Computed values

LiMg2Tl (space group Fm-3m, no. 225) by hybrid DFT (HSE06) → theoretical band-gap energy 0.00 eV
Mn3CoB4 (space group Pm) by DFT-PBE → net magnetic moment μ 0.73 μB/atom
scheelite-type CrO4Tb by constrained RPA (on r2SCAN's bands without spin) → Hund's exchange J_H of the frontier d bands from constrained RPA 0.39 eV, interionic electron-transfer cost normalised to the hopping-induced spread of the orbitals 3.32, cRPA U/W ratio of the frontier d bands 3.72, cRPA Hubbard U for the frontier d bands 3.2 eV
Be7C2Ni (space group I4/mmm, no. 139) by DFT (r2SCAN) → theoretical band-gap energy 0.00 eV
Ti2SnN (space group P63/mmc) by DFT (r2SCAN) → theoretical density 6.54 g cm⁻³, atomisation energy per atom 5.51 eV/atom, total DOS at the Fermi energy 0.72 per eV per atom
PtI4 (space group Fdd2) by hybrid DFT (HSE06) → theoretical band-gap energy 0.00 eV
F6RbSn2Tl (space group P1, no. 1) by r2SCAN+rVV10 → V/N 19.2 Å3/atom
GaNi8 (space group I4/mmm, no. 139) by DFT-PBE → largest atomic magnetic moment 0.49 μ_B, magnetisation μ_0M 0.39 T, magnitude of the spin polarization at the Fermi level 61 %, energetic preference for ferromagnetism over the lowest-lying alternative ordering 15 meV per magnetic atom